DFT results

orthorhombic Hf-Nb compound HfNb2 in Cmcm by HSE06 hybrid DFT => calculated energy gap 0.00 eV
MgTiPt6 in P4/mmm by HSE06 hybrid DFT => ΔHf -0.90 eV atom⁻¹